First-principles data

When a surface O atom (bonded to Ga and In, and to Sn of the adsorbate; 0.4 Å below the adsorbate-free surface's top heavy atom) beside the adsorbed product of the step O-SnMe(NMe2)2* + H2O → O-SnMe(NMe2)(OH)* + HNMe2 (earlier: SnMe(NMe2)3 binds at O-H and loses NMe2 as HNMe2) on OH-terminated amorphous InGaZnO4 (6.9 OH nm⁻²) (coverage 0.86 per nm²) is calculated with r²SCAN+rVV10 (remark: one small patch, and a learned potential made the glass; the surface is metastable, as it has a lower form; the product may have lower forms), the bond length O-Ga is 1.97 Å, the bond length O-In is 2.07 Å and the bond length O-Sn (to the adsorbate) is 2.06 Å.